Calculations on CdHg5S3Se3 in Cm with DFT-LDA (remark: doubtful: it includes the strain energy of another functional's geometry) yield a ΔH_f of -0.3 eV/atom.
Calculations on Ta4FeRh in P4/mcc with GGA-PBEsol yield a ΔH_f of -0.2 eV/atom.
Calculations on Co3Ni5 in Cmmm with r²SCAN yield a ΔH_f of 0.0 eV/atom.
With vdW-DF2, we obtain for SrCuCl4 in I4/mcm (remark: doubtful: it includes the strain energy of another functional's geometry) a ΔH_f of -1.7 eV/atom.
With r2SCAN+SOC, we obtain for Ir4CuAl5 in P4/mmm (remark: doubtful: it includes the strain energy of another functional's geometry) a ΔH_f of -0.9 eV/atom.
With PET-OMAD-S (machine-learned potential), we obtain for Ta2W3Al6 in Amm2 a ΔH_f of 0.0 eV/atom.
With DFT-LDA, we obtain for In7N3P3As in Cm (remark: doubtful: it includes the strain energy of another functional's geometry) a ΔH_f of -0.1 eV/atom.
With r2SCAN+rVV10+SOC, we obtain for La3GeN in P4/mbm a ΔH_f of -1.1 eV/atom.
Calculations on red lead (Pb3O4) with r²SCAN yield a ΔH_f of -1.2 eV/atom. Experimentally, it has a formation enthalpy of -171.7 kcal/mol (red lead, 298 K).
Calculations on Ba2Mg6Si3 in P-62m with SevenNet-l3i5 (machine-learned potential) yield a ΔH_f of -0.2 eV/atom.
With r2SCAN+rVV10, we obtain for TiNbNi2Zn2 in P-3m1 a ΔH_f of -0.3 eV/atom.
With r²SCAN, we obtain for Sc2Pt5Ge in Pbam a ΔH_f of -1.0 eV/atom.
Calculations on K2LiScCl6 in I4/m with MS0 (remark: doubtful: it includes the strain energy of another functional's geometry) yield a ΔH_f of -2.2 eV/atom.
Calculations on InTeS in Cmcm with r²SCAN (remark: doubtful: it includes the strain energy of another functional's geometry) yield a ΔH_f of -0.5 eV/atom.
With DFT-LDA, we obtain for an isolated sheet of Ga3TeSeS in Cm (1 monolayer) a ΔH_f of -0.5 eV/atom.
With r²SCAN, we obtain for CdHg2ZnS4 in P3m1 a ΔH_f of -0.5 eV/atom.
With DFT-LDA, we obtain for GaAl4PAs4 in Imm2 (remark: doubtful: it includes the strain energy of another functional's geometry) a ΔH_f of -0.5 eV/atom.
Calculations on TaSi in P213 with PET-OMat-S (machine-learned potential) yield a ΔH_f of -0.5 eV/atom.
Calculations on CsCl-type LuCd in Pm-3m with rMS-RPBEl (remark: doubtful: it includes the strain energy of another functional's geometry) yield a ΔH_f of -0.3 eV/atom.
With r2SCAN+rVV10, we obtain for TiNiAl6 in C2 (remark: doubtful: it includes the strain energy of another functional's geometry) a ΔH_f of -0.3 eV/atom.
With r²SCAN, we obtain for Pd20ZnCd3 in I4/mmm a ΔH_f of -0.1 eV/atom.
With PET-OMat-S (machine-learned potential), we obtain for SnPb5S3Te2Se in Cm a ΔH_f of -0.5 eV/atom.
With PET-MAD-S 1.6 (machine-learned potential), we obtain for Sr4Cu3Pd in Pm a ΔH_f of -0.2 eV/atom.
With MACE-MPA-0 (machine-learned potential), we obtain for Sr3EuMg4Bi8 in Amm2 a ΔH_f of -0.6 eV/atom.
Calculations on Co6HfGe4 in P-6m2 with r²SCAN yield a ΔH_f of -0.2 eV/atom.
With r²SCAN, we obtain for MoCoNi2 in Cmcm a ΔH_f of 0.0 eV/atom.
With r2SCAN-L, we obtain for ZrAgAl in Cmcm (remark: doubtful: it includes the strain energy of another functional's geometry) a ΔH_f of -0.3 eV/atom.
Calculations on Hf4CN3 in P-3m1 with vdW-DF2 (remark: doubtful: it includes the strain energy of another functional's geometry) yield a ΔH_f of -1.4 eV/atom.
With GGA-PBEsol, we obtain for Al4TeS3 in Pm-3m a ΔH_f of -0.4 eV/atom.
With N12, we obtain for LuY2Fe9 in R-3m (remark: doubtful: it includes the strain energy of another functional's geometry) a ΔH_f of 0.0 eV/atom.
With GGA-PBEsol, we obtain for Y3SnGe3 in Cmcm a ΔH_f of -0.9 eV/atom.
Calculations on Ir8Te9S3 in P1 with r2SCAN-L (remark: doubtful: it includes the strain energy of another functional's geometry) yield a ΔH_f of -0.2 eV/atom.